First-principles data

monoclinic Br5PSr4 in C2/m
functional: PBEsol
heat of formation: -2.0 eV/atom

rhombohedral B6LaRu12 in R-3m
functional: r2SCAN+SOC
heat of formation: -0.3 eV/atom

cubic MnO6Sr2Ta in Fm-3m
functional: r2SCAN
heat of formation: -3.1 eV/atom

SrAuAs in P-6m2
functional: PET-OMAD-S (machine-learned potential)
heat of formation: -0.9 eV/atom

BaAu3Cu2 in P6/mmm
functional: HSE06
heat of formation: -0.3 eV/atom

K2TlScCl6 in P4/mmm
functional: r2SCAN
heat of formation: -1.9 eV/atom

tetragonal NbO5V in P4/nmm
functional: LDA
remark: doubtful: it includes the strain energy of another functional's geometry
heat of formation: -2.9 eV/atom

tetragonal CsH4NiRb in I-4m2
functional: HSE06
heat of formation: -0.3 eV/atom

cubic InIr7 in Fm-3m
functional: r2SCAN
heat of formation: 0.0 eV/atom

PbCd2S3 in P3m1
functional: PBEsol
heat of formation: -0.5 eV/atom

trigonal CMo3N2Ti3 in P31m
functional: r2SCAN
heat of formation: -0.8 eV/atom

orthorhombic CSi13 in Imm2
functional: SCAN
remark: doubtful: it includes the strain energy of another functional's geometry
heat of formation: 0.1 eV/atom

tetragonal AgCdPS4 in I-4
functional: PET-OMat-S+D3(BJ) (machine-learned potential)
heat of formation: -0.4 eV/atom

tetragonal Al2CoCu2 in I4/mmm
functional: MACE-MPA-0 (machine-learned potential)
heat of formation: -0.4 eV/atom

triclinic C52H46Se4 in P-1
functional: LDA
remark: doubtful: it includes the strain energy of another functional's geometry
heat of formation: 0.0 eV/atom

Sc4RuAu2Ga in R-3m
functional: MACE-MPA-0 (machine-learned potential)
heat of formation: -0.7 eV/atom

tetragonal Pd5TeY in P4/mmm
functional: MACE-MPA-0 (machine-learned potential)
heat of formation: -0.6 eV/atom

rhombohedral Al2CS in R-3m
functional: PBEsol
heat of formation: -0.4 eV/atom

VGe2 in I4/mmm
functional: r2SCAN
heat of formation: -0.1 eV/atom

rhombohedral S7TeW4 in R3m
functional: MS1
remark: doubtful: it includes the strain energy of another functional's geometry
heat of formation: -0.7 eV/atom

trigonal Mo2NbS4Se2 in P3m1
functional: vdW-DF2
remark: doubtful: it includes the strain energy of another functional's geometry
heat of formation: -0.8 eV/atom

orthorhombic As2CrRu in Pmc2_1
functional: r2SCAN
remark: doubtful
heat of formation: -0.3 eV/atom

orthorhombic BaPt2Si in Pmmn
functional: MACE-MPA-0 (machine-learned potential)
heat of formation: -0.8 eV/atom

trigonal CrN4RuW2 in P3m1
functional: RPA@r2SCAN
heat of formation: -0.1 eV/atom

cubic AuF6Rb2Rh in Fm-3m
functional: PET-MAD-S 1.6+D3(BJ) (machine-learned potential)
heat of formation: -2.1 eV/atom

rhombohedral Fe6SiZn in R-3m
functional: PET-OMat-S (machine-learned potential)
heat of formation: -0.1 eV/atom

hexagonal GeSiY in P6_3/mmc
functional: AM05
remark: doubtful: it includes the strain energy of another functional's geometry
heat of formation: -0.6 eV/atom

rhombohedral Pb5STe4 in R-3m
functional: PBEsol
heat of formation: -0.4 eV/atom

orthorhombic Ag4Co in Ibam
functional: PBEsol
heat of formation: 0.3 eV/atom

zinc blende MgS
functional: MS1
heat of formation: -1.6 eV/atom
expt.: MgS (Fm-3m): formation enthalpy -346 kJ/mol, or -1.793 eV/atom (298.15 K)

trigonal Ba3CaO8Pb2 in P-3m1
functional: PBEsol
heat of formation: -2.0 eV/atom

orthorhombic In4Sb2SeSn in Aem2
functional: PBEsol
heat of formation: -0.1 eV/atom